DFT results

| formula | space group | case | theory | remark | result |
|---|---|---|---|---|---|
| Mn at the Σ11 (113) symmetric tilt grain boundary about [1-10] in bcc Mo | - | most stable site, solute coverage of 1 atom per 0.99 nm² | r2SCAN | - | closest Mn-Mo separation at the solute atom 2.42 angstrom; q_Bader of the Mn solute -0.14 e; Hirshfeld spin moment of the Mn solute 2.42 Bohr magnetons; volume of the Voronoi polyhedron around the Mn solute 14.2 Å3 |
| the gas-phase dissociative ionization e⁻ + LaH2(OH) → LaH(OH) + H⁺ + 2 e⁻ | - | - | PBE0-D3(BJ)//ωB97X-D3(BJ) | not checked against measurements | thermodynamic threshold (T = 0 K) 16.36 eV |
| HCOO adsorbed on Ru(0001) precovered with 1.9 (EtCp) per nm² | - | 1.59 nm² cell | r2SCAN+rVV10//rev-vdW-DF2 | the same calculation in rev-vdW-DF2 missed its lab check on clean surfaces; the clean surface's cell may differ in width | ΔE_ads relative to the clean surface (positive = weaker adsorption) -0.19 eV |
| gas-phase reaction Sb(OiPr)3 + NH3 → Sb(NH2)(OiPr)2 + iPrOH | - | - | CCSD(T)//PBE0-D3(BJ) | not checked against measurements | ΔH_298K for the reaction 37.4 kJ mol⁻¹ |
| rhombohedral InGaZnO4 (R3m) with La substituting for 25% of the Zn (3.1×10²¹ dopants per cm³) | - | Ga and Zn on separate crystal planes, periodically arranged neutral dopants, cell fixed to the undoped r2SCAN one, spin-orbit interaction omitted | r2SCAN | not checked against measurements; the valence band edge is ill-defined | doping shift ΔEv of the lowest-energy component of the split VB edge -1.014 eV; VBM spectral weight (lowest split component) 9 %; Ev(doped) − Ev(undoped) for the second-lowest sublevel of the split edge -0.876 eV; spectral weight of the second-lowest sublevel of the split valence band edge 17 %; shift on doping of the third-lowest level into which the valence band edge splits -0.496 eV; spectral weight of the third-lowest level into which the valence band edge splits 38 % |
| bare NiAl(110) | - | reaction HfCl4 → HfCl3* + Cl*, 0.92 nm² cell | RPBE//r2SCAN+rVV10 | not checked against measurements | reaction energy to the adsorbed products, relative to the separated reactants 0.34 eV |
| Ta2AlC | P63/mmc | H migration by the interstitial mechanism, no tunneling, in the fastest direction, within the (001) plane | PBEsol + harmonic transition-state theory on rescaled r2SCAN geometries and vibrations | not checked against measurements | log₁₀ D (D in m²/s) at 100 °C -13.4; log₁₀ D (D in m²/s) at 400 °C -10.2; log₁₀ D (D in m²/s) at 800 °C -8.8; apparent activation energy of the diffusion coefficient at 400 °C 0.52 eV; log10 D0 (D0 in m²/s, T = 400 °C) -6.3 |
| wurtzite-structured Al0.67Sc0.33N(0001) thin film with titanium-terminated TiB2(0001) top and bottom electrodes shorted together | - | 8 cation monolayers, alloy ordered with zigzag chains of the minor cation, misfit taken up by straining the AlB2-type TiB2, atomically abrupt interfaces, no domain walls | PBEsol with a finer k-mesh on r2SCAN+rVV10 geometries | the same calculation in HSE06 missed its lab check; the electrode is strained by up to 6.8%; sensitive to spin | n-type SBH (polarization away from the interface) 0.41 eV; φBn at the interface where P points from the film into the electrode 1.44 eV; hole barrier Φh at the interface with negative bound polarization charge 2.53 eV; φBp at the interface where P points from the film into the electrode 1.50 eV |
| bilayer of H-WSTe (Te-W-S from the bottom) on WSe2 in AbA BcB stacking | - | atomic planes listed from the bottom, A/B/C for anions, layers strained to share one in-plane unit cell | optB86b-vdW | not checked against measurements | valence band edge Ev relative to the vacuum above the top surface -5.968 eV; conduction band edge with respect to the vacuum level above the slab -5.094 eV |
| amorphous InGaZnO4 of low density (4.75 g/cm³) | - | Ga atom (neighbours O at 1.81, 1.81 and 1.85 Å; H at 1.65 Å; nearest metal In at 2.95 Å; 1.65 Å from the defect) at an O vacancy holding one H (charge -1; as H on metal; the missing O was bonded to 2 In and 1 Ga; nearest metals Ga at 1.9 Å, In at 2.0 Å, In at 3.1 Å, Zn at 3.1 Å and In at 3.8 Å) | r2SCAN | such values missed their lab check; a learned potential made the glass; it may ionize in a larger cell; metals trap two of the electrons, and in HSE06 such forms are almost never as stable as charge +1 | quadrupole interaction constant C_Q of the ⁷¹Ga nucleus 13.1 MHz; quadrupole asymmetry parameter η 0.23 |
| amorphous indium gallium zinc oxide with an atomic ratio of In:Ga:Zn = 1:1:2 | - | Zn atom (bonded to 4 O; 3.28 Å from the defect) at an O vacancy holding one H (charge -1; as H on metal; the missing O was bonded to 1 In and 2 Zn; nearest metals Zn at 1.9 Å, Zn at 2.3 Å, Zn at 2.9 Å, In at 2.9 Å and Zn at 3.3 Å) | r2SCAN | not checked against measurements; a learned potential made the glass; it may ionize in a larger cell; metals trap two of the electrons, and in HSE06 such forms are almost never as stable as charge +1; includes a lasting rearrangement of the glass; without the cell's charged background, about 0.2 eV higher per unit of positive charge; with the core hole its sign may differ | ΔEB(Zn 1s, initial state) with respect to the pristine-film Zn average 0.20 eV; initial-state Zn 1s core-level binding energy shift relative to the same atom in the defect-free structure 0.24 eV |
| wurtzite ZnO | P6_3mc, No. 186 | H incorporated on the O sublattice, Δμi = 0 for all elements, relative to the elemental phases | rev-vdW-DF2 with HSE06 band edges | not checked against measurements | defect formation energy with EF halfway between the VBM and CBM 2.82 eV; most stable charge state with the Fermi level at midgap 1 e |
| rupture of the Si–N linkage of SiF3–NH2 (a molecular model of silicon nitride) on reaction with the F⁻ ion in water | - | 3 additional explicit water molecules, 1 M etchant, associative mechanism | r2SCAN-D4/SMD//B3LYP-D4 | this method missed its lab check; in ωB97M-V/SMD it lies below a neighboring minimum, so is no barrier from that side | free energy at 25 °C of the third activated complex (2 hydrogen transfers) with the separated reactants taken as zero -5.1 kJ mol⁻¹ |
| diamond cubic Si | Fd-3m | As on Si's site next to Se on Si's site, charge +1, atom: Se with 3 Si at 2.39 Å, part of the defect | HSE06 ΔSCF on r2SCAN geometries | such values missed their lab check, which had only other elements; one k-point can split like atoms by about 0.3 eV; less sure, as charge may have moved towards the hole | Se 3d core-level shift with respect to Se_Si in the 0 charge state 0.07 eV |
| gaseous W(OH)2⁻ | - | anion of: dihydroxotungsten | ωB97M-V//ωB97X-D3(BJ) | - | spin multiplicity of the lowest electronic state 4 |
| wurtzite AlN alloyed with Sc at 33.3% of cation sites, where Sc-containing and Sc-free basal cation planes alternate | - | no external stress, supercell composition Al32Sc16N48 | LDA | the same calculation in r2SCAN+rVV10 missed its lab check | εxx^∞ (x ⊥ c) 5.43; out-of-plane optical dielectric constant (parallel to c) 5.54 |
| formation of the As(OH)2⁺/O⁻ ion pair in electron collisions with free AsO(OH)2 molecules | - | - | B2GP-PLYP-D3(BJ)//ωB97X-D3(BJ) | not checked against measurements | thermodynamic threshold (T = 0 K) 9.57 eV |
| cluster of 3 W atoms on the bare AlN(10-10) surface | - | adsorbed without reacting with the surface | PBEsol | the same calculation in r2SCAN+rVV10 missed its lab check | energy of the heaped or upright form less the flat-lying form 1.18 eV |
| PdAl | P2_13, No. 198 | C substituting for Pd in an off-center position | PBEsol + defect scattering theory | not checked against measurements | specific residual resistivity (dilute limit) 60.1 μΩ cm per at.% |
| clean TiN(100) surface | - | Cl atom (bonded to Ti of the surface) of reacted SiCl4 (split into Cl3Si (on Ti) and Cl (on Ti)), adsorbed at a surface density of 0.86 × 10¹⁴ per cm² | r2SCAN ΔSCF on r2SCAN+rVV10 geometries | not checked against measurements; other products may be lower | Cl 2p3/2 BE shift (after adding the work function of the surface without adsorbates, reference: Cl attached to Si in SiCl4 vapor) -6.03 eV; initial-state component of the Cl 2p3/2 binding energy shift with respect to Cl bound to Si in gaseous SiCl4, vacuum-referenced by adding the adsorbate-free surface's work function -3.44 eV; final-state term of ΔBE(Cl 2p3/2) vs. Cl bonded to Si in gas-phase SiCl4, after adding the work function Φ of the adsorbate-free surface -2.59 eV |
| hydrogenated amorphous silicon carbon nitride (SiCN:H) with 39 at.% H (model composition Si36N22C28H54) | - | reaction Si-CH3 + CH3OH → Si-OCH3 + CH4 of one molecule with one Si-CH3 bond, final state, single site selected for low ETS, initially d(Si–C) = 1.87 Å, attacked Si bonded to 2 N + 2 C, leaving C to 3 H + 1 Si at θ = 109°, 110°, 114° from this bond | r2SCAN+rVV10 | the glass is a bond-switching model | Si–O distance (attacked atom to the molecule's O) 1.66 angstrom |
| TiO2:Be,Ta (rutile, 1 Be_Ti + 2 Ta_Ti in 8 f.u.) | - | most stable configuration found, fully relaxed cell, monoclinic Cm, parent rutile axes with a ≤ b, monodomain, constant strain, T = 0 K | r2SCAN+rVV10 with PBEsol's Born charges and ε∞ | this method missed its lab check; the rutile cell is partly reconstructed; the field probably drives it into or near another form; the cell is polar, so this may be a frozen ferroelectric's response; undoped rutile TiO2 comes out much too soft | b-axis relative permittivity between −1 and +1 MV/cm 144; change in b-axis polarization from 0 to 1 MV/cm, for the stiffer sign of the field 7.52 μC/cm2; energy storage density at 1 MV/cm along b, in the stiffer direction 3.59 J/cm³; field-induced polarization at 1 MV/cm along b in the softer sense 17.71 μC/cm2; energy-storage density W at E = 1 MV/cm (E ∥ b, softer polarity) 11.61 J/cm³ |
| a single Ta adatom on Al(111) | - | - | RPBE | the same calculation in r2SCAN+rVV10 missed its lab check on barriers | activation energy for adatom hopping along the easiest direction 0.164 eV; exchange diffusion barrier with a surface atom 0.462 eV |
| gas-phase reaction Ag(acac) + H2O → Ag(OH) + Hacac | - | acac: acetylacetonato | ωB97M-V//PBE0-D3(BJ) | not checked against measurements | ΔH_298K for the reaction 92.9 kJ mol⁻¹; reaction free energy at 298 K and 1 bar 85 kJ mol⁻¹; reaction free energy at 500 K and 1 bar 79 kJ mol⁻¹; reaction free energy at 700 K and 1 bar 72 kJ mol⁻¹ |